According to DFT (PBEsol), Ca$_3$Bi$_3$As$_2$PSeS$_2$ (P1) (remark: doubtful) has a static dielectric constant of 32.0.

At the r2SCAN meta-GGA level, ThZr2O6 (C2/m) shows a static dielectric constant of 18.1.

At the DFT (PBEsol) level, CsSrCaO$_6$I (R3) shows a static dielectric constant of 9.4.

At the N12 level, LiRhSe$_2$ (lithium rhodium selenide) (P$\bar{3}$m1) (remark: doubtful) shows a static dielectric constant of 24.7.

At the DFT (PBEsol) level, BaSrAg$_2$Sb$_2$Se$_6$ (Pm) (remark: doubtful) shows a static dielectric constant of 47.1.

According to DFT (PBEsol), NaAg3ZrSe4 (P-43m) has a static dielectric constant of 7.5.

At the DFT (PBEsol) level, SnSiO4 (C2221) shows a static dielectric constant of 5.5.

According to DFT (PBEsol), MgZn$_2$Al$_3$Sb$_3$Te$_3$ (Cm) has a static dielectric constant of 11.9.

At the DFT (PBEsol) level, Li$_2$CdSiTe$_3$Se (Cm) (remark: doubtful) shows a static dielectric constant of 9.8.

At the DFT (PBEsol) level, PbZnCd2SSe3 (Pm) shows a static dielectric constant of 12.7.

According to DFT (PBEsol), ordered AlAs$_{0.6}$Sb$_{0.4}$ (Imm2) (remark: doubtful) has a static dielectric constant of 12.6.

At the DFT (PBEsol) level, CsSnSb (cesium tin antimonide) (P6$_3$mc) (remark: doubtful) shows a static dielectric constant of 14.5.